DFT results

SiO2/Si0.75Ge0.25(001) interface with the Si0.75Ge0.25 strained to Si, Si dangling bond (backed by two Si and one Ge, a model of the Pb1 centre) with added S near the interface, within Si0.75Ge0.25, 1.0 Å from interface no. 1 / DFT-r2SCAN (remark: one site in one model; the site was built around H, so may be tight; a lower structure may be missing; the passivant also bonds to other atoms; its rebonding leaves an atom further out short of a bond; its depth differs with its charge; not checked against measurements) / passivation reaction energy (negative if exothermic) exchanging atoms with orthorhombic S8 (Fermi level at mid-gap of Si0.75Ge0.25) -1.31 eV / passivation reaction energy (negative if exothermic) from H2S, releasing H2 (Fermi level at mid-gap of Si0.75Ge0.25) -1.03 eV
V_O + S near the Si4O5N2/Si(001) interface, within non-crystalline Si4O5N2, 0.3 Å from interface no. 1 / DFT-HSE06 (remark: one site in one model; not checked against measurements) / passivation reaction energy (negative if exothermic) exchanging atoms with orthorhombic S8 (Fermi level at mid-gap of Si) -0.99 eV / passivation reaction energy (negative if exothermic) from H2S, releasing H2 (Fermi level at mid-gap of Si) -0.56 eV
V_O with added S near the a-Al2O3/a-InGa3Zn2O8 interface, within non-crystalline InGa3Zn2O8, 0.3 Å from interface no. 1 / DFT-HSE06 (remark: one site in one model; includes a wider rearrangement of the stack; a lower structure may be missing; the passivant doesn't stay bonded at the defect; an unsure charge correction; its depth differs with its charge; not checked against measurements) / passivation reaction energy (negative if exothermic) exchanging atoms with orthorhombic S8 (Fermi level at mid-gap of amorphous InGa3Zn2O8) -1.43 eV / passivation reaction energy (negative if exothermic) from H2S, releasing H2 (Fermi level at mid-gap of amorphous InGa3Zn2O8) -1.00 eV